With GW (G₀W₀@r2SCAN), we obtain for an In substitutional on Ga (In_Ga) in BaGa2B2O7 (Cmcm, no. 63) (1-in-4 replacement) a computed widest gap near the Fermi level of 6.142 eV and a computed gap between filled and empty levels of 6.142 eV.

With hybrid DFT (HSE06), we obtain for a Mg5Rh4Ga2(001) slab (P-1, no. 2) (thickness t = 7.5 Å) a density of states within about 0.2 eV of the Fermi level of 0.325 states/eV per atom.

With BEEF-vdW, we obtain for VMoSi (P-62m, no. 189) a computed band gap of 0.00 eV.

With DFT (r2SCAN), we obtain for Tl substituting for Cd (site 1 of 3) in MgCd2Se3 (C2/m) (1 in 12) a lattice constant a of 13.22 Å, a lattice constant b of 3.985 Å, a lattice constant c of 11.30 Å, a mean distance from the doped site to its 6 nearest neighbours of 2.912 Å and a change in volume per atom of 1.044 %.

With OFR2, we obtain for KZrTe2 (R3m, no. 160) a density of states within about 0.4 eV of the Fermi level of 0.565 states/eV per atom.

Calculations on Ir14PtAl3 (Pm) (far pair) with r2SCAN+SOC (remark: doubtful: it includes the strain energy of another functional's geometry) yield an interaction energy of the pair (negative for attraction) of 0.098 eV.

Calculations on a vanadium substitutional on Ag in L12 Pt3Ag (1-in-8 replacement) with DFT (r2SCAN) yield a density of states within about 0.4 eV of the Fermi level of 0.861 states/eV per atom.

Calculations on a neutral Ge-on-Te antisite defect (Ge_Te) (site 2 of 2) in Sc8Ge3BiTe4 (R-3m, no. 166) (periodic cell with 32 atoms) with DFT (r2SCAN) yield a density of states within about 0.4 eV of the Fermi level of 0.203 states/eV per atom.

Calculations on Ca2La2Pd2CuAg (Cm, no. 8) with MS0 (remark: doubtful: it includes the strain energy of another functional's geometry) yield an energy of formation of -0.51 eV per atom.

Calculations on a Hf substitutional on Nb (Hf_Nb) in Nb4N5 (I4/m, no. 87) (25% Hf doping) with PBEsol+DMFT yield a largest lasting moment of a d shell in the paramagnet of 0.095 μB and a largest instantaneous moment of a d shell of 1.557 μB.

Calculations on Ti3MnCo4 (Im-3m, no. 229) with PBEsol+DMFT yield a largest lasting moment of a d shell in the paramagnet of 3.481 μB and a largest instantaneous moment of a d shell of 3.655 μB.

Calculations on a Pt3SeTe5(10-10) slab (P31m, no. 157) (thickness t = 18.1 Å) with DFT (r2SCAN) yield a mean distance to the nearest neighbour of 2.596 Å, a distance between the film's outermost nuclei of 16.19 Å and a shortest distance between two atoms of 2.466 Å.